Simulation summary

With DFT-r2SCAN, we obtain for ordered Si0.5Ge0.5 [P63/mmc] (remark: doubtful: it includes the strain energy of another functional's geometry) a ΔE relative to Cc of 449.1 meV/atom.

Calculations on ordered AlP0.5As0.5 [R3m] with DFT-PBE (remark: doubtful: it includes the strain energy of another functional's geometry) yield a ΔE relative to Cc of 3.90 meV/atom.